Calculated properties

Crystal, Space group, Method, Hill-averaged Poisson ratio, Longitudinal acoustic velocity (polycrystalline average) [km s⁻¹], Transverse elastic wave velocity in the polycrystal [km s⁻¹], θ_D from elastic constants [K]
Ti-Cu compound Ti3Cu, Pm-3n, DFT (LDA), 0.320, 6.136, 3.155, 432.3